Compound, Space group, System, Method, Remark, Result
In3Ga2P2Sb3, C2, "Ni substituting for Ga, 1 in 6", HSE06, -, calculated E_LUMO − E_HOMO 0.000 eV; calculated widest DOS gap near the Fermi level EF 0.235 eV
Rb₂O, #166, "neutral H interstitial, 24-atom supercell", PBEsol, "doubtful: the moment doesn't fit the electron count, so bands are partly filled on this k-mesh", calculated E_LUMO − E_HOMO 0.000 eV